[rev-vdW-DF2] N(CH₃)₂ adsorbed on C-precovered Mo(321) with 7.2 C atoms per nm², 1.67 nm² cell (remark: the surface itself rearranges): shortest N–Mo bond length between adsorbate and surface = 2.09 angstrom, carbon–hydrogen bond length in the adsorbate = 1.10 angstrom, carbon–nitrogen bond length in the adsorbate = 1.48 angstrom